First-principles data

Task: estimate the r2SCAN result for Mg4Pt15Sn in P4/mmm.
Answer: average Bader volume per Mg atom 4.9 Å³, average Bader volume per Pt atom 18.3 Å³ and average Bader volume per Sn atom 13.4 Å³

Q: What does r2SCAN give for TiTa3Mo2 in P4/mmm?
A: The average Bader volume per Ti atom is 11.9 Å³, the average Bader volume per Ta atom is 18.0 Å³ and the average Bader volume per Mo atom is 18.0 Å³.

Task: estimate the r2SCAN+rVV10 result for monoclinic C₂₂H₁₀F₈ in P2₁/c, no. 14.
Answer: average Bader volume per C atom 9.5 Å³, average Bader volume per H atom 6.4 Å³ and average Bader volume per F atom 14.7 Å³

Q: What does r2SCAN give for Ca2Au3In6 in P-62m?
A: The average Bader volume per Ca atom is 16.0 Å³, the average Bader volume per Au atom is 31.6 Å³ and the average Bader volume per In atom is 24.7 Å³.

Task: estimate the r2SCAN result for cubic Nb₆AlSn in Pm3̄, no. 200.
Answer: average Bader volume per Nb atom 17.9 Å³, average Bader volume per Al atom 14.7 Å³ and average Bader volume per Sn atom 22.4 Å³

Task: estimate the r2SCAN+rVV10 result for RbHgCl3 in C2/m.
Answer: average Bader volume per Rb atom 26.9 Å³, average Bader volume per Hg atom 23.8 Å³ and average Bader volume per Cl atom 32.0 Å³

Task: estimate the r2SCAN result for orthorhombic ScRuRhGa in Pmmm, no. 47.
Answer: average Bader volume per Sc atom 9.2 Å³, average Bader volume per Ru atom 18.5 Å³, average Bader volume per Rh atom 18.4 Å³ and average Bader volume per Ga atom 12.8 Å³

Q: What does r2SCAN give for orthorhombic Ta₄NbRh in Cmmm, no. 65?
A: The average Bader volume per Ta atom is 16.7 Å³, the average Bader volume per Nb atom is 16.2 Å³ and the average Bader volume per Rh atom is 19.9 Å³.

Task: estimate the r2SCAN result for orthorhombic Mg₂Ag₇Zn₂ in Imm2, no. 44.
Answer: average Bader volume per Mg atom 6.1 Å³, average Bader volume per Ag atom 21.2 Å³ and average Bader volume per Zn atom 14.7 Å³

Q: What does r2SCAN give for tetragonal Cu₅Zn₄ in I4/mmm, no. 139?
A: The average Bader volume per Cu atom is 12.3 Å³ and the average Bader volume per Zn atom is 12.6 Å³.

Task: estimate the r2SCAN result for YAgOSe in P4/nmm.
Answer: average Bader volume per Ag atom 18.2 Å³, average Bader volume per Y atom 13.8 Å³, average Bader volume per O atom 12.9 Å³ and average Bader volume per Se atom 28.2 Å³

Task: estimate the r2SCAN result for monoclinic Ba₈Pd₂PtAu in P2/m, no. 10.
Answer: average Bader volume per Ba atom 43.1 Å³, average Bader volume per Pd atom 49.2 Å³, average Bader volume per Pt atom 49.6 Å³ and average Bader volume per Au atom 54.4 Å³

Task: estimate the r2SCAN+rVV10 result for monoclinic Li₂Ba₃I₈ in C2/m, no. 12.
Answer: average Bader volume per Li atom 4.4 Å³, average Bader volume per Ba atom 29.8 Å³ and average Bader volume per I atom 59.3 Å³

Task: estimate the r2SCAN+rVV10 result for orthorhombic Sr₅In₂Bi₆ in Pbam, no. 55.
Answer: average Bader volume per Sr atom 21.5 Å³, average Bader volume per In atom 29.0 Å³ and average Bader volume per Bi atom 49.5 Å³

Task: estimate the r2SCAN result for rhombohedral La₃RhPt₈ in R3̄m, no. 166.
Answer: average Bader volume per La atom 19.6 Å³, average Bader volume per Rh atom 17.4 Å³ and average Bader volume per Pt atom 19.2 Å³

Q: What does r2SCAN+rVV10 give for rhombohedral SrMgAsBr in R3̄m, no. 166?
A: The average Bader volume per Sr atom is 19.5 Å³, the average Bader volume per Mg atom is 7.0 Å³, the average Bader volume per As atom is 45.7 Å³ and the average Bader volume per Br atom is 42.5 Å³.

Task: estimate the r2SCAN result for orthorhombic Ta₂Ni₃S₈ in Pbam, no. 55.
Answer: average Bader volume per Ni atom 11.1 Å³, average Bader volume per Ta atom 11.7 Å³ and average Bader volume per S atom 23.4 Å³

Q: What does r2SCAN+U give for monoclinic FeV₃O₈ in Cm, no. 8?
A: The average Bader volume per Fe atom is 7.6 Å³, the average Bader volume per V atom is 7.0 Å³ and the average Bader volume per O atom is 13.5 Å³.

Task: estimate the r2SCAN+rVV10 result for trigonal SrBiInCl₆ in P3̄1c, no. 163.
Answer: average Bader volume per Sr atom 19.1 Å³, average Bader volume per Bi atom 20.4 Å³, average Bader volume per In atom 31.6 Å³ and average Bader volume per Cl atom 36.2 Å³

Q: What does r2SCAN+rVV10 give for triclinic C₁₆H₁₂BrNO₃ in P1̄, no. 2?
A: The average Bader volume per C atom is 9.7 Å³, the average Bader volume per H atom is 5.7 Å³, the average Bader volume per O atom is 16.9 Å³, the average Bader volume per N atom is 14.4 Å³ and the average Bader volume per Br atom is 35.8 Å³.

Task: estimate the r2SCAN result for B2 TiRu in Pm-3m.
Answer: average Bader volume per Ti atom 9.1 Å³ and average Bader volume per Ru atom 19.7 Å³

Q: What does r2SCAN+rVV10 give for tetragonal HgGaAlSe₄ in I4̄, no. 82?
A: The average Bader volume per Hg atom is 25.7 Å³, the average Bader volume per Ga atom is 14.5 Å³, the average Bader volume per Al atom is 6.4 Å³ and the average Bader volume per Se atom is 33.1 Å³.

Task: estimate the r2SCAN result for monoclinic Cs₂Hg₃F₈ in C2/m, no. 12.
Answer: average Bader volume per Cs atom 37.2 Å³, average Bader volume per Hg atom 19.5 Å³ and average Bader volume per F atom 16.5 Å³

Task: estimate the r2SCAN result for MgV2Pt9 in P4/mmm.
Answer: average Bader volume per Mg atom 5.0 Å³, average Bader volume per V atom 9.1 Å³ and average Bader volume per Pt atom 17.3 Å³

Q: What does r2SCAN give for RhPt2Zn6 in C2/m?
A: The average Bader volume per Rh atom is 16.2 Å³, the average Bader volume per Pt atom is 19.7 Å³ and the average Bader volume per Zn atom is 11.7 Å³.

Q: What does r2SCAN give for orthorhombic Hf₃PdPt₂In₂Al in Amm2, no. 38?
A: The average Bader volume per Hf atom is 14.2 Å³, the average Bader volume per Pd atom is 23.5 Å³, the average Bader volume per Pt atom is 27.1 Å³, the average Bader volume per In atom is 19.4 Å³ and the average Bader volume per Al atom is 7.9 Å³.

Task: estimate the r2SCAN result for rhombohedral SrAg₃F₁₂ in R3̄c, no. 167.
Answer: average Bader volume per Ag atom 14.2 Å³, average Bader volume per Sr atom 16.4 Å³ and average Bader volume per F atom 13.2 Å³

Q: What does r2SCAN give for Pd3Pt2Zn in Cmmm?
A: The average Bader volume per Pd atom is 14.6 Å³, the average Bader volume per Pt atom is 17.0 Å³ and the average Bader volume per Zn atom is 10.5 Å³.

Task: estimate the r2SCAN result for sulfospurrite (calcium sulphosilicate).
Answer: average Bader volume per Ca atom 12.1 Å³, average Bader volume per Si atom 2.8 Å³, average Bader volume per S atom 3.5 Å³ and average Bader volume per O atom 16.2 Å³

Task: estimate the r2SCAN+rVV10 result for CsRe3Se4Br2 in P21/c.
Answer: average Bader volume per Cs atom 38.5 Å³, average Bader volume per Re atom 14.1 Å³, average Bader volume per Se atom 29.9 Å³ and average Bader volume per Br atom 37.2 Å³

Q: What does r2SCAN+rVV10 give for cubic Tl₅AsBr₈ in F4̄3m, no. 216?
A: The average Bader volume per Tl atom is 34.5 Å³, the average Bader volume per As atom is 20.6 Å³ and the average Bader volume per Br atom is 42.3 Å³.

Task: estimate the r2SCAN result for tetragonal NiPd₂Cu₃ in P4/mmm, no. 123.
Answer: average Bader volume per Ni atom 11.2 Å³, average Bader volume per Pd atom 15.5 Å³ and average Bader volume per Cu atom 10.9 Å³